Simulation summary

With HSE06, we obtain for the H–Ta complex (H(i)–Ta(Hf)) in ordered Hf0.5Zr0.5O2 in Pc, No. 7 (net spin 0 μB at charge -2 and 1 μB at charge -3) (remark: such energies were too low in their lab check) a vertical defect-to-conduction-band transition energy, initial charge -3 of 1.26 eV.

Calculations on the reaction F(g) → F(surface) on Ag(100) slab, initially bare, with F surface coverage of 18.1 atoms per square nanometre (1.33 nm² cell) with rev-vdW-DF2//r²SCAN+rVV10 (remark: r2SCAN+rVV10 missed its lab check; a rebuilt layer, which a real surface needn't reach) yield an integral reaction energy at this coverage, averaged from zero coverage of -3.47 eV.

Calculations on a surface Al atom (bonded to 5 O, and to O of the adsorbate; 0.2 Å below the adsorbate-free surface's top heavy atom) beside intact adsorbed MeOH on bare α-Al2O3 (1-102) substrate (coverage 0.82 per nm²) with r²SCAN ΔSCF on r²SCAN+rVV10 geometries (remark: its calibration, in a metal, may not carry over) yield an Al 2p3/2 BE (vs. E_vac of the adsorbate-free surface, one-point calibration to experiment) of 79.27 eV.

Calculations on the reaction Sc(MeCp)2* → Sc(MeCp)* + (MeCp)* on Sc/Si-terminated ScSi(010) (axes c < a < b) with optB88-vdW//rev-vdW-DF2 (remark: the same calculation in rev-vdW-DF2 missed its lab check; a much lower path may exist; DFT didn't follow the whole path) yield an activation energy from the adsorbed reactant of 1.39 eV.

Calculations on Ba substituting for Sn (Ba(Sn)) in inverse spinel O4SnZn2 in P4_122, No. 91 with r²SCAN (remark: this charge state isn't settled) yield a shortest Ba–O bond length, q = +4 of 2.51 Å and an off-center displacement of Ba (charge state +4) of 1.20 Å.

With r²SCAN on HSE06 geometries, we obtain for the Nb–C complex (Nb(Hf)–C(O)) in monoclinic HfO2 (charge -2, spin 1/2, on the O site with 4 Hf at a mean 2.20 Å, about C1 symmetry) a sum of C atomic spin populations of 0.00 electrons, a sum of Hf atomic spin populations of 0.10 electrons, a sum of Nb atomic spin populations of 0.71 electrons and a sum of O atomic spin populations of 0.19 electrons.

Calculations on the Ti–B complex (Ti(Mg)–B(Mg)) in rock-salt MgO (charge +3) with r²SCAN (remark: such values missed their lab check) yield an O 1s core-electron binding energy shift ΔCEBE referenced to defect-free bulk (initial-state model, mean of 2 atoms at a distance of 3.6 Å from the defect centre) of 1.62 eV and an initial-state chemical shift of the oxygen 1s binding energy for one atom 4.4 Å from the centre of the defect, referenced to the perfect lattice of 1.08 eV.

With LDA on r²SCAN+rVV10 geometries, we obtain for a ferroelectric o-phase (Pca21) Hf0.5Zr0.5O2 (001) layer between two grounded Ti-terminated TiB2 (0001) contacts (8 cation planes thick, ordered alloy, AlB2-type TiB2 strained to fit the film, abrupt single-domain model, polarization counted from cubic fluorite, polarized from bottom to top, with one O moved from the film's outermost layer into the electrode at the top interface, one per 79 Å², neutral cell) (remark: the same calculation in r2SCAN+rVV10 missed its lab check; includes a change in the film far from the defect) a film-to-electrode O transfer energy ΔE of 6.23 eV.